First-principles data

DFT-PBEsol run on NaCoF4 (Cmmm, orthorhombic), (001) in-plane biaxial strain of -1.5%, no out-of-plane cell relaxation finished: mean nearest-neighbor separation = 1.947 Å, minimum first-shell distance around F = 1.820 Å, distance from fluorine to the furthest atom in its first coordination sphere = 2.003 Å
rev-vdW-DF2 run on SbBN2 (Pmma, orthorhombic), at the lattice parameters of AlBN2 finished: mean nearest-neighbor separation = 1.500 Å, avg. NN distance at the Sb site (3 neighbors) = 1.901 Å
DFT-PBEsol run on InGa2AlP4 (Cm), +3% shear strain between [010] and [001] finished: mean nearest-neighbor separation = 2.373 Å, minimum first-shell distance around Al = 2.340 Å, distance from aluminum to the furthest atom in its first coordination sphere = 2.411 Å
DFT (r2SCAN) run on zinc germanium arsenide (R3m, rhombohedral), [1-100], [0001] shear strain component = +1.8% finished: mean nearest-neighbor separation = 2.421 Å, minimum first-shell distance around Zn = 2.386 Å, distance from zinc to the furthest atom in its first coordination sphere = 2.537 Å
DFT-PBE run on ZrVS4, 2D form finished: mean nearest-neighbor separation = 2.434 Å, geometric thickness (center to center of the outermost atoms) = 2.969 Å, lattice parameter a = 3.474 Å, unit-cell parameter b = 6.028 Å, avg. NN distance at the Zr site (6 neighbors) = 2.543 Å
DFT-PBE run on Al5NP2As2 (R3m, rhombohedral), at the lattice parameters of Ga5NP2As2 finished: mean nearest-neighbor separation = 2.283 Å, mean first-shell distance ⟨R⟩ for the Al site = 2.356 Å
PBE+D3(BJ) run on gallium telluride (P6_3/mmc, hexagonal), at the lattice parameters of GaSe finished: mean nearest-neighbor separation = 2.469 Å, avg. NN distance at the Te site (3 neighbors) = 2.579 Å
DFT-PBEsol run on LiCuAsCl (Pmmn, orthorhombic), at the lattice parameters of LiAgAsCl finished: mean nearest-neighbor separation = 2.435 Å, avg. NN distance at the Cu site (7 neighbors) = 2.672 Å
DFT-PBE run on bismuth telluride, 2D form finished: mean nearest-neighbor separation = 2.998 Å, geometric thickness (center to center of the outermost atoms) = 6.577 Å, lattice parameter a = 4.406 Å, unit-cell parameter b = 11.07 Å, mean first-shell distance ⟨R⟩ for the Bi site = 3.113 Å
PBE+D3(BJ) run on W3MoTe8 (Pm, monoclinic), uniaxial strain ∥ [100]: -3%, transverse dimensions constant finished: mean nearest-neighbor separation = 2.732 Å, minimum first-shell distance around Te = 2.710 Å, distance from tellurium to the furthest atom in its first coordination sphere = 2.790 Å
DFT-PBEsol run on InBPSb (R3m, rhombohedral), at the lattice parameters of InBPAs finished: mean nearest-neighbor separation = 2.121 Å, avg. NN distance at the Sb site (3 neighbors) = 2.268 Å
DFT-PBEsol run on Sr2ZrSnO6 (I4/m, tetragonal), at the lattice parameters of Sr2ZrPbO6 finished: mean nearest-neighbor separation = 2.204 Å, avg. NN distance at the Sn site (6 neighbors) = 2.091 Å